Calculated properties

## HfFe6Sn6 (P6/mmm), (10-11) surface, 8.1 Å film
MACE-MPA-0 (machine-learned potential) results
remark: not the ground state
surface energy: 1.0 J/m²

## Sc5Si3 (P63/mcm), Mg substituting for Sc (15-fold site), 1 in 20
HSE06 results
substitution energy: 1.2 eV

## CaNiCu4 (P-6m2), neutral Ni interstitial, 36-atom cell, from the pure elements
PET-OMat-S (machine-learned potential) results
formation energy: 1.5 eV

## HfLi4Pb4Rh4Ti3 (P-43m)
ωB97X results
computed band gap: 5.3 eV

## Br6GeSbTl (11-20) (P312), 10.7 Å film
HSE06 results
remark: doubtful: the cells may differ in a second way, such as a distortion that only some of them made, so their differences needn't come from the stated change
computed band gap: 3.0 eV

## Au3Cu2In3Pd (P-62m), Vac_{Cu}×, 27-atom cell, from the pure elements
r²SCAN results
formation energy: -0.2 eV

## AsIn4P2Sb (P-4m2), P_{Sb}×, 32-atom cell
HISS results
computed widest gap near the Fermi level: 0.760 eV
computed gap between filled and empty levels: 0.760 eV

## Zr2IrP (P-1), Nb substituting for Zr (next to 3 Ir and 4 P), 1 in 16
HSE12s results
density of states within about 0.4 eV of the Fermi level: 0.504 states/eV per atom

## Fe4GaGePd2Pt2Si2 (I4mm)
r²SCAN results
density of states within about 0.4 eV of the Fermi level: 0.535 states/eV per atom
spin polarisation near the Fermi level: -59.26 %
largest spin moment on one atom: 2.424 μB
energy of mixing from Fe2PtPdSiGe and Fe2PtPdGaSi in the P4mm structure: -0.408 meV/atom

## Al3Ga3N2P3As (Cm)
r²SCAN results
formation energy: -0.6 eV per atom

## HgSe4Zn3 (11-20) (P3m1), 6.1 Å film
HISS results
electron affinity: 3.6 eV

## CrRh8, film, in (100) orientation,, about 8 Å thick ({110} on the underlying cubic axes), with Ir for the outermost Rh
LDA results
work function: 4.8 eV